First-principles data

low-density amorphous InGaZnO$_4$ (5.24 g/cm³), Ga atom (neighbours O at 1.80, 1.81, 1.87 and 1.91 Å; nearest metal Zn at 2.81 Å; 4.84 Å from the defect) at an O vacancy holding one H (charge 0; as H on metal; the missing O was bonded to 1 In, 1 Ga and 1 Zn; nearest metals Zn at 2.1 Å, Ga at 2.2 Å, In at 2.3 Å, Zn at 2.8 Å and In at 3.0 Å) by HSE06 on r2SCAN geometries (remark: a learned potential made the glass; this form is never the stable one in HSE06) -> s-projected atomic spin population (PAW sphere) 0.003 electrons, n$_p$↑ − n$_p$↓ within the atomic PAW sphere 0.004 electrons, local d spin magnetization in the PAW sphere 0.001 electrons